Computed values

amorphous InGaZnO4 (cooled at 270 K/ps), interstitial H (charge -1) by r2SCAN (remark: not checked against measurements; a learned potential made the glass; with the core hole its sign may differ; some sites aren't minima in HSE06; some sites include a lasting rearrangement of the glass; most sites probably have a lower form) → scatter (1σ) of the initial-state O 1s binding-energy shift (among 32 sites, each averaged over the O within 4 Å of the defect, relative to the same atoms without it) 0.09 eV